Computed values

r2SCANh run on RaSrMgMoO6 (space group F-43m) finished: theoretical band gap = 3.29 eV
rev-vdW-DF2 run on beta-gold monoselenide finished: electronic DOS in a window of about ±0.2 eV centered on the Fermi energy = 0.085 states/eV per atom
optB88-vdW run on ordered SnSe0.75Te0.25 (space group R-3m), ε_biax = +1.5% in the (0001) plane finished: E_strain = 2.693 meV atom⁻¹, mean in-plane normal stress in the tension-positive convention = 0.965 GPa
r2SCAN+D3(BJ)-ATM run on ordered Ba0.25Sr0.75O (space group Pm-3m) finished: average electronic part of the relative permittivity = 3.625, long-wavelength index of refraction (isotropic average) = 1.904, birefringence (ne − no) = 0.000
SevenNet-0 (machine-learned potential) run on YZn5Sb (space group P4/mmm) finished: lowest optical-branch frequency at the BZ center (negative for an imaginary mode) = -72.44 cm^-1
WC run on In3GaP3Sb (space group R3m) finished: theoretical band gap = 0.00 eV
MS-PBEl run on Ta4W4TiRu (space group P-1) finished: cell volume per atom = 16.3 Å³/atom
HSE run on Mn2InP2 (space group Cmmm), keeping the Mn2InB2 lattice finished: electronic DOS in a window of about ±0.2 eV centered on the Fermi energy = 0.254 states/eV per atom